Simulation summary

At the r²SCAN level, Hf2SSe3 (P3m1) (remark: doubtful: it includes the strain energy of another functional's geometry) shows an E_f of -1.61 eV/atom.
At the GGA-PBE level, cubic perovskite calcium zirconium oxide (remark: doubtful) shows a harmonic mean of the directional hole effective masses of 1.287 m_e.
At the MACE-MPA-0 (machine-learned potential) level, Cs6OCl4 (R-3c) (+2% uniaxial strain along [0001]) shows a strain energy of 1.053 meV per atom and a stress along the uniaxial loading direction (positive for tension) of 0.413 GPa.
At the r²SCAN level, InAuO2 (No. 166) (remark: without LO-TO splitting) shows a highest Γ-point phonon frequency of 644 cm⁻¹.
At the PBE+D3(BJ) level, MoTiSe2S2 (No. 187) (-2% (0001) biaxial strain) shows a strain perpendicular to the (0001) plane of 1.124 %.
At the GGA-PBEsol level, Ge2C (Imma) shows a mean atomic volume of 15.0 Å³/atom.
According to r2SCAN+rVV10, Zn5Ti3 (No. 123) has a near-Fermi-level density of states (DOS, window half-width ≈ 0.2 eV) of 0.379 states/eV per atom and a spin polarisation near the Fermi level of 7.93 %.
At the PET-MAD-S 1.6 (machine-learned potential) level, Nb4CN3 (No. 156) (-2.25% (0001) biaxial strain) shows a mean atomic volume of 13.3 Å³/atom.
According to r²SCAN, MnCu3Sb2 (No. 99) has a near-Fermi-level density of states (DOS, window half-width ≈ 0.2 eV) of 0.296 states/eV per atom, a spin polarisation near the Fermi level of 0.15 % and a maximum atom-resolved spin moment of 4.029 μ_B.
According to HSE, Cr2LiNaF8 (No. 71) has a maximum atom-resolved spin moment of 2.392 μ_B.
At the PET-OMat-S (machine-learned potential) level, KSbSe2 (No. 13) (+3% uniaxial deformation along [001]) shows a strain energy of 3.118 meV per atom and a stress along the uniaxial loading direction (positive for tension) of 0.929 GPa.
According to r²SCAN, a two-dimensional structure of Ga3TeSeS (ε_biax = +0.75% in plane) has an E_vac − E_VBM of 5.86 eV.
According to GGA-PBE, PdPtGe2 (No. 26) has an E_f of -0.46 eV/atom.
At the EAM (force field) level, PtW (No. 123) shows a lowest optical phonon frequency at Γ (imaginary shown as negative) of 79.17 cm⁻¹.
According to GGA-PBE, HgSn2Se3 (No. 164) has a near-Fermi-level density of states (DOS, window half-width ≈ 0.4 eV) of 0.500 states/eV per atom.
According to HSE, BaSrHf2O6 (P4/mmm) has a computed energy gap of 5.18 eV.